Compound & Space group & System & Theory & Remark & Result \\
\hline
monoclinic La2Sc4As2S & Cm & - & r2SCAN & doubtful: the average over energy may be far from the value at the Fermi level itself, and can even change the other way & density of states within about 0.2 eV of the Fermi energy 0.863 states/eV per atom \\
CoNi2Ga & P4/mmm & -1% biaxial strain in the (001) plane & HSE06 & - & density of states within about 0.2 eV of the Fermi energy 0.333 states/eV per atom; spin polarization near the Fermi level -20.55 %; maximum local spin moment 2.045 Bohr magnetons; E_strain 1.226 meV per atom; average in-plane normal stress (+ tensile, − compressive) -1.750 GPa \\
orthorhombic ordered GaSbSe1.5Te1.5 & Imm2 & - & PET-MAD-S 1.6 (machine-learned potential) & doubtful: it relaxed to a cell whose proportions differ from the given one's by over 8% & lowest q = 0 optical phonon frequency ν_opt (minus sign if imaginary) -87.16 cm^-1 \\
zinc blende ZnPo & - & - & r2SCAN+SOC & - & formation energy -0.21 eV atom⁻¹ \\
hexagonal LaFe2Sn & P63/mmc & - & AM05 & - & density of states within about 0.2 eV of the Fermi energy 0.963 states/eV per atom; spin polarization near the Fermi level -18.25 %; maximum local spin moment 1.821 Bohr magnetons \\
Hf2ZrN2 & R3m & - & PET-OMat-S (machine-learned potential) & - & formation energy -1.50 eV atom⁻¹ \\
monoclinic ordered Ta0.25Nb0.75CoP & Pm & at 6 GPa & r2SCAN & - & density of states within about 0.4 eV of the Fermi energy 0.658 states/eV per atom \\
C15 ZrCr2 & Fd-3m & - & PBEsol & - & density of states within about 0.2 eV of the Fermi energy 0.670 states/eV per atom; VRH shear modulus G 54.77 GPa; E_VRH 150.2 GPa; elastic stiffness c11 264.5 GPa; elastic stiffness c12 159.2 GPa; elastic stiffness c44 56.23 GPa \\
tetragonal TiAgGe2 & P4/nmm & - & PBEsol & - & density of states within about 0.2 eV of the Fermi energy 0.481 states/eV per atom; VRH shear modulus G 60.42 GPa; E_VRH 155.3 GPa; elastic stiffness c11 186.1 GPa; elastic stiffness c12 115.5 GPa; elastic stiffness c13 79.85 GPa \\
rhombohedral GeBi2Se2Te2 & R-3m & - & r2SCAN & - & atomic volume 28.7 Å^3/atom \\
rhombohedral CaHfO3 & R-3 & - & r2SCAN & - & compression modulus 145 GPa \\
tetragonal Co2AgCu & I-4m2 & - & SevenNet-l3i5 (machine-learned potential) & - & formation energy 0.15 eV atom⁻¹ \\